When the (110) surface of SrLa2 in I4/mmm (5.3 Å film) is calculated with r²SCAN+SOC (remark: doubtful), the D(E) averaged from about 0.2 eV below to about 0.2 eV above E_F is 1.706 states/eV per atom.

When the (101) facet of Al₄PtGe in P4/mmm (13.8 Å thick film) is calculated with DFT-HSE06, the D(E) averaged from about 0.2 eV below to about 0.2 eV above E_F is 0.133 states/eV per atom.